Computed values

Task: estimate the DD-RSH-CAM with spin-orbit coupling result for GeOsSe (P2<sub>1</sub>/c, #14).
Answer: computed DD-RSH-CAM minimum direct gap minus fundamental gap 0.24 eV

Task: estimate the DD-RSH-CAM with spin-orbit coupling result for BaAgP (P6<sub>3</sub>/mmc, #194).
Answer: computed DD-RSH-CAM minimum direct gap minus fundamental gap 0.30 eV

Q: What does DD-RSH-CAM with spin-orbit coupling give for CdZrO<sub>3</sub> (Pnma, #62)?
A: The computed DD-RSH-CAM minimum direct gap minus fundamental gap is 0.00 eV.

Task: estimate the DD-RSH-CAM with spin-orbit coupling result for CaTeO4 (P2/c).
Answer: computed DD-RSH-CAM minimum direct gap minus fundamental gap 0.00 eV

Task: estimate the DD-RSH-CAM with spin-orbit coupling result for LiGe6(BF4)N6F6 (P-3).
Answer: computed DD-RSH-CAM minimum direct gap minus fundamental gap 0.00 eV

Task: estimate the DD-RSH-CAM with spin-orbit coupling result for W<sub>2</sub>TeSe<sub>3</sub> (P-6m2, #187).
Answer: computed DD-RSH-CAM minimum direct gap minus fundamental gap 0.00 eV

Q: What does DD-RSH-CAM with spin-orbit coupling give for GaAlTe<sub>2</sub> (P-6m2, #187)?
A: The computed DD-RSH-CAM minimum direct gap minus fundamental gap is 0.66 eV.

Q: What does DD-RSH-CAM with spin-orbit coupling give for BiAlO<sub>3</sub> (Pcca, #54)?
A: The computed DD-RSH-CAM minimum direct gap minus fundamental gap is 0.00 eV.

Task: estimate the DD-RSH-CAM with spin-orbit coupling result for Rb<sub>4</sub>Sr<sub>2</sub>ZrNbO<sub>7</sub>N (Pc, #7).
Answer: computed DD-RSH-CAM minimum direct gap minus fundamental gap 0.08 eV

Q: What does DD-RSH-CAM with spin-orbit coupling give for Zn<sub>6</sub>O<sub>5</sub>F<sub>2</sub> (I-4m2, #119)?
A: The computed DD-RSH-CAM minimum direct gap minus fundamental gap is 0.00 eV.

Q: What does DD-RSH-CAM with spin-orbit coupling give for K<sub>5</sub>Bi<sub>4</sub>InSe<sub>2</sub>S<sub>8</sub> (R-3m, #166)?
A: The computed DD-RSH-CAM minimum direct gap minus fundamental gap is 0.03 eV.

Q: What does DD-RSH-CAM with spin-orbit coupling give for NaLi2Al3Sb2Te2Br2 (P-4m2)?
A: The computed DD-RSH-CAM minimum direct gap minus fundamental gap is 0.00 eV.

Q: What does DD-RSH-CAM with spin-orbit coupling give for LiAg<sub>5</sub>Br<sub>6</sub> (P3m1, #156)?
A: The computed DD-RSH-CAM minimum direct gap minus fundamental gap is 0.00 eV.

Task: estimate the DD-RSH-CAM with spin-orbit coupling result for Cs2BaCaH6 (Fm-3m).
Answer: computed DD-RSH-CAM minimum direct gap minus fundamental gap 0.00 eV

Q: What does DD-RSH-CAM with spin-orbit coupling give for Si<sub>2</sub>AsH<sub>4</sub> (R-3, #148)?
A: The computed DD-RSH-CAM minimum direct gap minus fundamental gap is 0.01 eV.

Q: What does DD-RSH-CAM give for Be<sub>7</sub>O<sub>6</sub>S (R3, #146)?
A: The computed DD-RSH-CAM minimum direct gap minus fundamental gap is 0.06 eV.